First-principles data

Task: estimate the r2SCAN result for Si substituting for Ti at the coincidence interface of C54 TiSi2(001) with N-terminated wurtzite AlN(000-1) (one antisite atom per 0.79 nm², matched at 4:9 surface cells, rotated by 0.1°, AlN strained by 2.5% and 1.9%, with a the shortest axis and c the longest) (remark: not checked against measurements; an idealized interface, with no sites tried inside the AlN; the fracture surfaces are metastable; may depend strongly on the coverage; the conductor would break within itself first).
Answer: antisite segregation energy to the free TiSi2 fracture surface relative to a substitutional site in bulk TiSi2 (negative if bound) -4.45 eV